| compound | symmetry | functional | result | expt. |
|---|---|---|---|---|
| Fe4GaS8 | F-43m | DFT (r2SCAN) | shear modulus 42 GPa; Young's modulus 105 GPa | - |
| BaAl2S4 | I422, no. 97 | derived from r2SCAN and from the RPA on formation and cohesion (on r2SCAN's orbitals) | disagreement between the RPA's formation energy and the functional's 0.05 eV per atom | - |
| Li8Mn3Si4O15 | C2, no. 5 | r2SCAN+U | calculated least direct gap 3.56 eV | - |
| Ba4P2S | I-42d, no. 122 | hybrid DFT (HSE06) | calculated least direct gap 1.91 eV | - |
| BeMoO4 | P-1, no. 2 | r2SCAN+rVV10 | shear modulus 33 GPa; Young's modulus 69 GPa | - |
| CoSnF4 | P2_1/c, no. 14 | r2SCAN+U+rVV10 | largest atomic moment 2.63 μB; magnetisation 0.00 T; lead of parallel spins over the best other order -12 meV per magnetic atom | - |
| Ti3O5 | P-1, no. 2 | r2SCAN+U | density 4.24 g/cm³ | Ti3O5 (monoclinic, C2/m): density = 4.24 g/cm³ (theoretical density) |
| tetragonal CaSiO3 perovskite | I4/mcm, no. 140 | DFT (r2SCAN) | density 4.24 g/cm³; energy above competing phases 194 meV/atom; cohesive energy 6.14 eV/atom | CaSiO3 (wollastonite (β), P-1): density = 2.9 g/cm³ |
| (110) ReMn2AlC surface | P4/mmm, no. 123 | DFT (r2SCAN) | work function 3.59 eV | - |
| U4Co4GaAl | P4/m, no. 83 | DFT (r2SCAN) | magnetic moment 0.62 μB per atom | - |
| ScSb3S6 | C2/m | r2SCAN+rVV10 | magnetic moment 0.00 μB per atom | - |
| LaGaWO6 | P2_1/m, no. 11 | DFT (r2SCAN) | formation energy -2.72 eV per atom | - |